Within PBE+D3(BJ), HfPtS4 (P2/m) (+2% uniaxial strain along [100], other dimensions held) is found to have a lowest optical phonon at the zone centre (negative if imaginary) of -83.84 cm⁻¹.
Al2BN3 (P3m1) was studied in PBEsol, where its lowest optical phonon at the zone centre (negative if imaginary) equals 120.5 cm⁻¹, its mean electronic relative permittivity equals 4.823, its long-wavelength refractive index (mean over directions) equals 2.196 and its birefringence (extraordinary less ordinary index) equals -0.014.
Within PBE, Ge3Si (R3m) is found to have a lowest optical phonon at the zone centre (negative if imaginary) of 65.75 cm⁻¹.
Within PBEsol, rhombohedral ScCuO2 ([11-20], [1-100] shear strain component = +1.5%) is found to have a lowest optical phonon at the zone centre (negative if imaginary) of 131.4 cm⁻¹, a mean electronic relative permittivity of 6.067 and a long-wavelength refractive index (mean over directions) of 2.463.